Calculated properties

With HSE06 on r2SCAN geometries, we obtain for an O atom (bonded to 2 Ga and 1 Zn; 2.63 Å from the defect) at interstitial H (charge -1; as a hydroxyl; nearest metals Zn at 2.3 Å, Zn at 2.6 Å, Zn at 2.6 Å, In at 2.7 Å and Zn at 2.9 Å) in a-InGaZnO4 (cooling rate 3 K/ps) (remark: such values missed their lab check; a learned potential made the glass; metals trap two of the electrons, and in HSE06 such forms are almost never as stable as charge +1; includes a lasting rearrangement of the glass) a ¹⁷O quadrupolar coupling constant C_Q of 5.25 MHz.